Simulation summary

With r2SCAN+rVV10 on rev-vdW-DF2 geometries, we obtain for an ordered monolayer of the aminosilane C16H34F3NSi (O-H* + R-SiMe2(NMe2) → O-SiMe2R* + HNMe2, R = 12,12,12-trifluorododecyl) on silanol-terminated alpha-quartz SiO<sub>2</sub>(0001) (9.7 OH nm⁻², all geminal) (remark: not checked against measurements; a small difference, which magnifies errors) a grafting energy per additional molecule between grafting densities of 1.95 and 2.44 nm⁻² (negative = favourable) of -1.2 eV and a grafting energy per additional molecule between grafting densities of 2.44 and 3.25 nm⁻² (negative = favourable) of -0.4 eV. With r2SCAN+rVV10 on rev-vdW-DF2 geometries, we obtain for an ordered monolayer of the thiol C2H6S (R-SH → RS* + H*, R = ethyl, H* on a surface anion) on pristine α-Al<sub>2</sub>O<sub>3</sub>(0001) (remark: not checked against measurements; a small difference, which magnifies errors) a grafting energy per additional molecule between grafting densities of 2.56 and 3.41 nm⁻² (negative = favourable) of -1.6 eV and a grafting energy per additional molecule between grafting densities of 3.41 and 5.11 nm⁻² (negative = favourable) of -1.5 eV. With r2SCAN+rVV10 on rev-vdW-DF2 geometries, we obtain for an ordered monolayer of the alcohol C8H18O (R-OH → RO* + H*, R = octyl, H* on a surface anion) on pristine m-HfO<sub>2</sub>(-111) (remark: not checked against measurements; a small difference, which magnifies errors; at one density or more, protons moved, so the layer isn't quite the equation's product) a grafting energy per additional molecule between grafting densities of 2.29 and 4.58 nm⁻² (negative = favourable) of -1.9 eV. With optB88-vdW on rev-vdW-DF2 geometries, we obtain for an ordered monolayer of the phosphonic acid C4H11O3P (R-PO(OH)2 → RPO3* + H2, R = butyl) on bare Cu(111) (remark: not checked against measurements; a small difference, which magnifies errors; at one density or more, includes a rearrangement of the surface; at one density or more, without spin, though the layer may be magnetic) a grafting energy per additional molecule between grafting densities of 4.55 and 5.21 nm⁻² (negative = favourable) of 1.5 eV. Calculations on an inhibitor layer of bis(dimethylamino)dimethylsilane (bound by SiMe2(NMe2)2 → SiC4H12N* + C2H6N*) on pristine W(110) (surface cell area 1.48 nm²) with RPBE//r2SCAN+rVV10 (remark: r2SCAN+rVV10 missed its lab check on layers' densities and losses) yield a reaction energy per added molecule from 0 to 0.7 per nm² of -0.80 eV, a reaction energy per added molecule from 0.7 to 1.3 per nm² of 0.08 eV and a reaction energy per added molecule from 1.3 to 2 per nm² of 5.67 eV. With RPBE//r2SCAN+rVV10, we obtain for an inhibitor layer of 1,2,4-triazole (bound by triazole → C2H3N3*) on bare Mo(110) (1.54 nm² cell) (remark: r2SCAN+rVV10 missed its lab check on layers' densities and losses) a reaction energy per added molecule from 0 to 0.7 per nm² of -3.01 eV, a reaction energy per added molecule from 0.7 to 1.3 per nm² of -3.04 eV, a reaction energy per added molecule from 1.3 to 2 per nm² of -3.33 eV, a reaction energy per added molecule from 2 to 2.6 per nm² of -2.75 eV and a reaction energy per added molecule from 2.6 to 3.3 per nm² of -0.51 eV. Calculations on an ordered monolayer of the phosphonic acid C4H11O3P (R-PO(OH)2 → RPO3* + H2, R = butyl) on bare Ru(0001) with optB88-vdW on rev-vdW-DF2 geometries (remark: not checked against measurements; a small difference, which magnifies errors) yield a grafting energy per additional molecule between grafting densities of 3.17 and 3.97 nm⁻² (negative = favourable) of -2.6 eV and a grafting energy per additional molecule between grafting densities of 3.97 and 4.54 nm⁻² (negative = favourable) of -2.3 eV.